With HSE06, we obtain for cesium bromodiiodide in Pmn2$_1$ an enthalpy of formation of -0.99 eV/atom.

With HSE06, we obtain for MgBe$_2$H$_6$ in C2/m a V/N of 8.3 Å^3/atom.

Calculations on Na$_2$AgTaSe$_4$ in P$\bar{4}$2m with r2SCAN+rVV10 yield a theoretical band gap E$_g$ of 2.31 eV.

With r2SCAN+rVV10, we obtain for AgCoP$_2$Se$_6$ in P2/c a net spin moment of 0.00 μ_B/atom.

With r2SCAN, we obtain for LiLaTiO$_4$ in I$\bar{4}$ an ε$_{elec}$ from r2SCAN of 3.98.

Calculations on FePS$_4$ in P$\bar{4}$2m with r2SCAN linear response yield a Curie-Weiss temperature from linear response of -371 K.

Calculations on α-germanium telluride in R3m with r2SCANh yield an enthalpy of formation of -0.02 eV/atom. Experimentally, it has a formation enthalpy of -33.4 kJ/mol (298 K).

With r2SCAN+rVV10, we obtain for LiBeSb in P6$_3$mc a calculated density of 4.54 g/cm^3, an E$_{hull}$ (compound itself excluded from the hull) of 14 meV/atom and a cohesive energy per atom of 3.09 eV/atom.